MnFeGa$_{2}$ (P4/mmm, tetragonal)
functional: HSE
net spin moment: 1.6 μB/atom